Calculated properties

At the PBE+D3(BJ) level, a neutral vacancy on the germanium sublattice (4-fold site) in Ge₃Si₃N₈ (#166) (relative to the pure elements, supercell of 28 atoms) (remark: doubtful: it includes the strain energy of another functional's geometry) shows a defect formation energy of 8.26 eV.
According to RPBE, the (110) surface of beta-Sn (I41/amd) (8.2 Å film) has a surface energy of 0.41 J/m2. In experiments on Sn (I41/amd), the mean surface energy is 0.69 J/m².
At the GGA-PBEsol level, Bi₂Sb₂STe₅ (#8) shows a shortest distance between two atoms of 2.610 Å.
According to PET-OMAD-S (machine-learned potential), InAlAsSb (R3m) has a volume of 22.7 Å³/atom.